At the r2SCAN level, an O atom (bonded to 2 In and 2 Zn; 3.48 Å from the defect) at interstitial H (charge +1; as a hydroxyl; nearest metals Ga at 2.5 Å, Zn at 2.5 Å, Ga at 2.7 Å, Ga at 3.4 Å and In at 3.4 Å) in melt-quenched amorphous InGaZnO4 (quench rate 270 K/ps) (remark: such values missed their lab check; a learned potential made the glass) shows a C_Q (e²qQ/h) of ¹⁷O of -2.00 MHz and a quadrupole asymmetry parameter η of 0.52.
According to HSE06 on r²SCAN geometries, an O atom (bonded to 4 In; 3.30 Å from the defect) at an O vacancy (charge +2; the missing O was bonded to 2 In and 1 Zn; nearest metals In at 2.1 Å, Zn at 2.2 Å, In at 2.6 Å, In at 3.3 Å and In at 3.4 Å) in a-InGaZnO (In:Ga:Zn = 10:1:1) (remark: such values missed their lab check; a learned potential made the glass) has a C_Q (e²qQ/h) of ¹⁷O of 2.68 MHz.
According to r2SCAN, an O atom (bonded to 3 In and 1 Ga at 1.86 to 2.44 Å) in amorphous In-Ga-Zn oxide (In:Ga:Zn = 2:1:1) (defect-free, quenched sample 3) (remark: such values missed their lab check; a learned potential made the glass) has a C_Q (e²qQ/h) of ¹⁷O of -2.16 MHz and a quadrupole asymmetry parameter η of 0.79.
At the LAK on r²SCAN geometries level, an O atom (bonded to 2 In and 2 Zn; 2.90 Å from the defect) at an O vacancy holding two H (charge 0; as two H on metals; the missing O was bonded to 4 In; nearest metals In at 2.1 Å, In at 2.2 Å, In at 2.2 Å, In at 2.3 Å and Zn at 3.5 Å) in amorphous In-Zn oxide (In:Zn = 1:1) (remark: such values missed their lab check; a learned potential made the glass; the sign means little, as η is near 1) shows a C_Q (e²qQ/h) of ¹⁷O of 3.45 MHz.
At the LAK on r²SCAN geometries level, an O atom (bonded to 3 Ga; 3.27 Å from the defect) at an O vacancy holding two H (charge 0; as two H on metals; the missing O was bonded to 4 Ga; nearest metals Ga at 1.8 Å, Ga at 2.1 Å, Ga at 2.2 Å, Ga at 2.3 Å and Ga at 3.2 Å) in Ga2O3 in the amorphous phase (remark: such values missed their lab check; a learned potential made the glass) shows a C_Q (e²qQ/h) of ¹⁷O of 5.25 MHz.
According to r2SCAN, an O atom (bonded to 3 In and 1 Zn; 3.68 Å from the defect) at interstitial H (charge +1; as a hydroxyl; nearest metals Zn at 2.4 Å, Ga at 2.5 Å, In at 2.6 Å, In at 2.9 Å and Ga at 3.0 Å) in a-InGaZnO (In:Ga:Zn = 3:2:1) (remark: such values missed their lab check; a learned potential made the glass) has a C_Q (e²qQ/h) of ¹⁷O of 2.58 MHz and a quadrupole asymmetry parameter η of 0.41.
According to HSE06 on r²SCAN geometries, an O atom (bonded to 3 In and 1 Zn; 2.56 Å from the defect) at interstitial H (charge -1; as a hydroxyl; nearest metals In at 2.5 Å, Zn at 2.7 Å, In at 2.7 Å, In at 2.8 Å and In at 3.1 Å) in amorphous In-Ga-Zn oxide (In:Ga:Zn = 3:1:1) (remark: such values missed their lab check; a learned potential made the glass; it may ionize in a larger cell; metals trap two of the electrons, and in HSE06 such forms are almost never as stable as charge +1; includes a lasting rearrangement of the glass) has a C_Q (e²qQ/h) of ¹⁷O of 2.22 MHz.
At the r²SCAN with semicore states level, an O atom (bonded to 2 Ga and 1 Zn at 1.84 to 1.95 Å) in a-InGaZnO (In:Ga:Zn = 1:1:2) (quenched structure 5, no defects) (remark: such values missed their lab check; a learned potential made the glass) shows a C_Q (e²qQ/h) of ¹⁷O of 5.16 MHz.
According to HSE06 on r²SCAN geometries, an O atom (bonded to 3 Ga and 1 Zn; 3.05 Å from the defect) at an O vacancy (charge +2; the missing O was bonded to 2 In, 1 Ga and 1 Zn; nearest metals In at 2.1 Å, Ga at 2.2 Å, Zn at 2.5 Å, Zn at 3.6 Å and In at 3.6 Å) in a-InGaZnO (In:Ga:Zn = 1:3:2) (remark: such values missed their lab check; a learned potential made the glass) has a C_Q (e²qQ/h) of ¹⁷O of -3.92 MHz.
According to r2SCAN, an O atom (bonded to 3 In and 1 Zn; 3.36 Å from the defect) at an O vacancy (charge 0; the missing O was bonded to 2 In, 1 Ga and 1 Zn; nearest metals In at 1.6 Å, In at 2.0 Å, Zn at 2.5 Å, Ga at 2.8 Å and Zn at 3.6 Å) in a-InGaZnO (In:Ga:Zn = 5:1:3) (remark: such values missed their lab check; a learned potential made the glass) has a C_Q (e²qQ/h) of ¹⁷O of 1.35 MHz and a quadrupole asymmetry parameter η of 0.77.
According to HSE06 on r²SCAN geometries, an O atom (bonded to 3 In and 1 Ga; to 2 In and 1 Ga without the defect; 3.63 Å from the defect) at interstitial H (charge -1; as a hydroxyl; nearest metals Ga at 2.5 Å, Ga at 2.5 Å, Ga at 2.5 Å, In at 2.5 Å and Ga at 3.1 Å) in amorphous In-Ga oxide (In:Ga = 1:1) (remark: such values missed their lab check; a learned potential made the glass; metals trap two of the electrons, and in HSE06 such forms are almost never as stable as charge +1; includes a lasting rearrangement of the glass) has a C_Q (e²qQ/h) of ¹⁷O of 4.77 MHz.
According to r2SCAN, an O atom (bonded to 1 In and 2 Ga; to 2 In and 2 Ga without the defect; 3.24 Å from the defect) at an O vacancy holding one H (charge +1; as H on metal; the missing O was bonded to 2 In and 1 Ga; nearest metals In at 2.0 Å, In at 2.1 Å, Ga at 3.0 Å, In at 3.3 Å and Zn at 3.3 Å) in a-InGaZnO (In:Ga:Zn = 1:2:1) (remark: such values missed their lab check; a learned potential made the glass; the sign means little, as η is near 1) has a C_Q (e²qQ/h) of ¹⁷O of 2.63 MHz and a quadrupole asymmetry parameter η of 0.90.
At the HSE06 on r²SCAN geometries level, an O atom (bonded to 1 In, 1 Ga and 1 Zn; to 1 In, 1 Ga and 2 Zn without the defect; 3.77 Å from the defect) at interstitial H (charge +1; as a hydroxyl; nearest metals Ga at 2.4 Å, Zn at 2.6 Å, In at 2.6 Å, Ga at 3.1 Å and Ga at 3.5 Å) in a-InGaZnO (In:Ga:Zn = 1:1:4) (remark: such values missed their lab check; a learned potential made the glass; the sign means little, as η is near 1) shows a C_Q (e²qQ/h) of ¹⁷O of 3.37 MHz.
At the r2SCAN level, an O atom (bonded to 3 In at 2.14 to 2.18 Å) in amorphous InZnO_x (In/Zn = 2/1) (quenched structure 2, no defects) (remark: such values missed their lab check; a learned potential made the glass) shows a C_Q (e²qQ/h) of ¹⁷O of 3.15 MHz and a quadrupole asymmetry parameter η of 0.80.
At the LAK on r²SCAN geometries level, an O atom (bonded to 3 In and 1 Zn; 3.33 Å from the defect) at interstitial H (charge +1; as a hydroxyl; nearest metals Zn at 2.5 Å, Zn at 2.5 Å, Zn at 2.5 Å, Zn at 2.6 Å and Zn at 2.7 Å) in amorphous In-Zn oxide (In:Zn = 1:3) (remark: such values missed their lab check; a learned potential made the glass) shows a C_Q (e²qQ/h) of ¹⁷O of -2.03 MHz.
At the HSE06 on r²SCAN geometries level, an O atom (bonded to 2 In and 2 Zn; 2.79 Å from the defect) at an O vacancy holding one H (charge -1; as H on metal; the missing O was bonded to 2 Ga and 1 Zn; nearest metals Zn at 1.7 Å, Ga at 1.8 Å, Ga at 2.6 Å, Zn at 2.9 Å and In at 3.2 Å) in amorphous In-Ga-Zn oxide (In:Ga:Zn = 2:1:2) (remark: such values missed their lab check; a learned potential made the glass; it may ionize in a larger cell; metals trap two of the electrons, and in HSE06 such forms are almost never as stable as charge +1; includes a lasting rearrangement of the glass) shows a C_Q (e²qQ/h) of ¹⁷O of -2.16 MHz.
According to r2SCAN, an O atom (bonded to 4 In at 2.18 to 2.32 Å) in amorphous In-Ga-Zn oxide (In:Ga:Zn = 3:1:2) (defect-free, quenched sample 2) (remark: such values missed their lab check; a learned potential made the glass) has a C_Q (e²qQ/h) of ¹⁷O of -2.31 MHz and a quadrupole asymmetry parameter η of 0.74.
At the HSE06 on r²SCAN geometries level, an O atom (bonded to 3 Ga at 1.83 to 1.89 Å) in amorphous In-Ga oxide (In:Ga = 1:2) (defect-free, quenched sample 2) (remark: such values missed their lab check; a learned potential made the glass) shows a C_Q (e²qQ/h) of ¹⁷O of 5.79 MHz.
According to HSE06 on r²SCAN geometries, an O atom (bonded to 1 In, 1 Ga and 1 Zn; 3.57 Å from the defect) at interstitial H (charge -1; as a hydroxyl; nearest metals Ga at 2.3 Å, Zn at 2.5 Å, Zn at 2.5 Å, Zn at 2.5 Å and Ga at 2.6 Å) in amorphous In-Ga-Zn oxide (In:Ga:Zn = 4:2:3) (remark: such values missed their lab check; a learned potential made the glass; it may ionize in a larger cell; metals trap two of the electrons, and in HSE06 such forms are almost never as stable as charge +1) has a C_Q (e²qQ/h) of ¹⁷O of 5.91 MHz.
According to HSE06 on r²SCAN geometries, an O atom (bonded to 1 In, 1 Ga and 2 Zn at 1.91 to 2.08 Å) in a-InGaZnO (In:Ga:Zn = 2:2:1) (quenched structure 2, no defects) (remark: such values missed their lab check; a learned potential made the glass) has a C_Q (e²qQ/h) of ¹⁷O of -1.91 MHz.
According to r2SCAN, an O atom (bonded to 1 In and 3 Zn; 2.68 Å from the defect) at an O vacancy holding two H (charge +2; as one H on metal and a hydroxyl; the missing O was bonded to 1 In and 3 Zn; nearest metals Zn at 1.8 Å, In at 2.0 Å, Zn at 2.4 Å, Zn at 2.4 Å and In at 3.6 Å) in a-InGaZnO (In:Ga:Zn = 5:1:6) (remark: such values missed their lab check; a learned potential made the glass; includes a lasting rearrangement of the glass) has a C_Q (e²qQ/h) of ¹⁷O of 2.27 MHz and a quadrupole asymmetry parameter η of 0.23.
At the LAK on r²SCAN geometries level, an O atom (bonded to 4 In at 2.16 to 2.27 Å) in amorphous In-Ga oxide (In:Ga = 3:1) (defect-free, quenched sample 1) (remark: such values missed their lab check; a learned potential made the glass; the sign means little, as η is near 1) shows a C_Q (e²qQ/h) of ¹⁷O of 1.13 MHz.
According to LAK on r²SCAN geometries, an O atom (bonded to 1 In, 1 Ga and 1 Zn; 3.53 Å from the defect) at an O vacancy holding one H (charge +1; as H on metal; the missing O was bonded to 1 In, 1 Ga and 1 Zn; nearest metals Ga at 2.0 Å, Zn at 2.3 Å, In at 2.7 Å, Zn at 3.3 Å and Zn at 3.5 Å) in a-InGaZnO (In:Ga:Zn = 1:3:6) (remark: such values missed their lab check; a learned potential made the glass; includes a lasting rearrangement of the glass) has a C_Q (e²qQ/h) of ¹⁷O of 4.81 MHz.
At the LAK on r²SCAN geometries level, an O atom (bonded to 3 Ga; 2.75 Å from the defect) at interstitial H (charge -1; as a hydroxyl; nearest metals Ga at 2.4 Å, Zn at 2.4 Å, Ga at 2.7 Å, Ga at 2.9 Å and Ga at 2.9 Å) in amorphous GaZnO_x (Ga/Zn = 2/1) (remark: such values missed their lab check; a learned potential made the glass; metals trap two of the electrons, and in HSE06 such forms are almost never as stable as charge +1; includes a lasting rearrangement of the glass) shows a C_Q (e²qQ/h) of ¹⁷O of 4.51 MHz.
At the LAK on r²SCAN geometries level, an O atom (bonded to 3 In at 2.02 to 2.16 Å) in In2O3 in the amorphous phase (quenched structure 1, no defects) (remark: such values missed their lab check; a learned potential made the glass) shows a C_Q (e²qQ/h) of ¹⁷O of 4.10 MHz.
At the LAK on r²SCAN geometries level, an O atom (bonded to 3 In and 1 Zn; 2.73 Å from the defect) at an O vacancy holding one H (charge -1; as H on metal; the missing O was bonded to 2 In and 1 Zn; nearest metals Zn at 1.8 Å, In at 2.1 Å, In at 2.3 Å, In at 3.3 Å and In at 3.4 Å) in a-InGaZnO (In:Ga:Zn = 2:1:3) (remark: such values missed their lab check; a learned potential made the glass; metals trap two of the electrons, and in HSE06 such forms are almost never as stable as charge +1; includes a lasting rearrangement of the glass) shows a C_Q (e²qQ/h) of ¹⁷O of 1.70 MHz.